{"formula": "orthorhombic TiSi3O8", "sg": "Immm", "xc": "MACE-MPA-0+D3(BJ) (machine-learned potential)", "excess enthalpy over a mechanical mixture of P42/mnm TiO2 and P42/mnm SiO2 [meV/atom]": 43.10}